compound, case, theory, remark, E(product) − E(empty glass) − E(free molecule) [eV]
porous organosilicate glass (SiCOH) with two methyl groups to three Si (modelled as Si27C18O45H54), "reaction Si-O + H2 → Si-H + H-O of one molecule with one Si-O bond, at one 1.61 Å bond picked as typical, with the attacked Si bonded to 4 O, and the leaving O to 2 Si at an angle of 143° to the bond", r²SCAN+rVV10, this method missed its lab check on reaction energies; the glass is a bond-switching model, 1.23